{"compound": "Pt(111)/α-In2Se3 monolayer (tetrahedral In down)", "method": "r2SCAN+rVV10", "work of separation without relaxation [J/m²]": 0.943, "monolayer–substrate separation [Å]": 2.40, "WF of the contact [eV]": 5.84, "sheet-induced vacuum level shift [eV]": 0.131}
{"compound": "tetragonal YHf2Zr6Al3", "space_group": "P4mm", "method": "DFT-r2SCAN", "enthalpy of formation [eV/atom]": -0.24}
{"compound": "P63/mmc Mg(10-10) on C2/m Ni3Sn4(100)", "method": "r2SCAN+rVV10", "shortest distance across the interface [Å]": 2.49}
{"compound": "B1 LiF(100)/rhombohedral NaLuS2(10-14) junction", "method": "r2SCAN+rVV10 with HSE06 band edges", "E_v(film) - E_v(substrate) [eV]": -4.92, "E_c(film) - E_c(substrate) [eV]": 3.68}
{"compound": "cubic MgTe2(100) with a cubic KCl(100) overlayer", "method": "r2SCAN+rVV10", "W_sep [J/m²]": 0.177, "shortest distance across the interface [Å]": 3.56, "dipole potential step across the interface [eV]": -0.403}
{"compound": "monolayer WSe2 on Au(111)", "method": "r2SCAN+rVV10", "work of separation without relaxation [J/m²]": 0.616, "monolayer–substrate separation [Å]": 2.95, "WF of the contact [eV]": 5.27, "sheet-induced vacuum level shift [eV]": -0.847}
{"compound": "zircon-type HfSiO4(100) with a cubic RbCl(110) overlayer, fit 3", "method": "r2SCAN+rVV10", "W_sep [J/m²]": 0.477, "shortest distance across the interface [Å]": 2.58, "dipole potential step across the interface [eV]": -1.42}
{"compound": "VW3B2", "space_group": "Cm", "method": "DFT-r2SCAN", "volumetric mass density [g/cm^3]": 14.59, "energy of cohesion [eV/atom]": 7.23, "Fermi-level density of states [per eV per atom]": 0.548}
{"compound": "Pm-3m CoGa(110) on P-3m1 MgI2(0001)", "method": "r2SCAN+rVV10 with HSE06 band edges", "remark": "this method failed a lab check: a barrier's change between two metals on one substrate", "Schottky barrier height for electrons [eV]": 1.88, "Schottky barrier height for holes [eV]": 2.26}
{"compound": "InxGa1−xAs (x = 0.3125)/In0.3125Ga0.6875As0.5P0.5, strained to In0.3125Ga0.6875As0.5P0.5 (001)", "method": "HSE06 + spin-orbit coupling", "E_c(second layer) - E_c(first layer) [eV]": 0.283, "E_v(first layer) - E_v(second layer) [eV]": 0.295, "computed band gap E_g of the first layer [eV]": 0.861, "computed band gap E_g of the second layer [eV]": 1.44}
{"compound": "hexagonal BeO(10-10) with a face-centered cubic Al(110) overlayer", "method": "r2SCAN+rVV10", "shortest distance across the interface [Å]": 2.01, "dipole potential step across the interface [eV]": 1.08}
{"compound": "Fm-3m Cu(110) on P42/mnm GeO2(110)", "method": "r2SCAN+rVV10", "remark": "this method failed a lab check: work of separation", "W_sep [J/m²]": 1.44}